Crystal, Symmetry, System, observed, Theory, Remark, E_form [eV atom⁻¹]
AlxRh1−xP (x = 0.633), "F-43m, No. 216", random substitutional alloy, -, r²SCAN, -, -0.49
Ta2C, "Pnnm, No. 58", -, Ta2C (cph metal sublattice): formation enthalpy -210 kJ/mol (298 K), r²SCAN, -, -0.65
ScHf3N4, "Pm-3m, No. 221", -, -, r²SCAN, -, -2.01
InxY1−xN (x = 0.933), "P63mc, No. 186", random substitutional alloy, -, r²SCAN, -, -0.20
ZrC0.233N0.767, Fm-3m, random alloy, -, r²SCAN, -, -1.75
NbxTa1−xFeP (x = 0.25), "Pnma, No. 62", random substitutional alloy, -, r²SCAN, -, -0.75
Ni0.233Ru0.767Al, Pm-3m, random alloy, -, r²SCAN, -, -0.74
VBi, "Pmma, No. 51", -, -, r²SCAN+rVV10, -, 0.05
Ni3Pt0.25Al0.75, "Pm-3m, No. 221", random substitutional alloy, -, r²SCAN, -, -0.32
ZnB2C8N8, "P-3m1, No. 164", -, -, r²SCAN+rVV10, -, 0.21
Ca2Ga1.286Al0.714O5, Ima2, random alloy, -, r²SCAN, -, -2.87
Ba8HfTi7O24, "I4mm, No. 107", -, -, r²SCAN, -, -3.43
CaxBa1−xF2 (x = 0.5), "Pnma, No. 62", random substitutional alloy, -, r²SCAN, "The cell didn't keep the structure that is given, since its atoms lie 0.36 Å (rms) from their sites, so its values are those of a distorted form", -4.15
AlxSc1−xF3 (x = 0.25), "R-3c, No. 167", random substitutional alloy, -, r²SCAN, -, -4.15
MoxSn1−xS2 (x = 0.949), "R3m, No. 160", random substitutional alloy, -, r²SCAN+rVV10, -, -0.91
LaRu2P2, "I4/mmm, No. 139", -, -, r²SCAN, -, -1.16
Ba2SeI2, "R-3m, No. 166", -, -, r²SCAN+rVV10, -, -2.13
CoAl1−xZrx (x = 0.5), "Pm-3m, No. 221", random substitutional alloy, -, r²SCAN, -, -0.38
hexagonal Mn2P, -, -, -, r²SCAN, -, -0.54
PtSnSe4, "P2/m, No. 10", -, -, r²SCAN+rVV10, -, -0.46
NixPd1−xGe (x = 0.75), "Pnma, No. 62", random substitutional alloy, -, r²SCAN, -, -0.28
ZnGexSi1−xAs2 (x = 0.5), "I-42d, No. 122", random substitutional alloy, -, r²SCAN, -, -0.25
trirutile ZnTa2O6, -, -, -, r²SCAN, -, -2.79
NbIrSe4, "Pmn21, No. 31", -, -, r²SCAN+rVV10, -, -0.76
Fr2BeH4, "Pnma, No. 62", -, -, r²SCAN, -, -0.33
wurtzite AlN, -, -, "formation enthalpy -76.1 kcal/mol (298 K, dissociation pressure)", r²SCAN, -, -1.63
CaGa4O7, "C2/c, No. 15", -, -, r²SCAN, -, -2.31
Mg0.75Ni0.25S, Fm-3m, random alloy, -, r²SCAN, -, -1.33
BaSbSe2F, "P-1, No. 2", -, -, r²SCAN+rVV10, -, -1.94
MnSc2Se4, "Fd-3m, No. 227", -, -, r²SCAN, -, -1.68
CdZnSn2As4, "I-4, No. 82", -, -, r²SCAN+rVV10, -, -0.21
Ba3SiO5, "I4/mcm, No. 140", -, -, r²SCAN, -, -3.16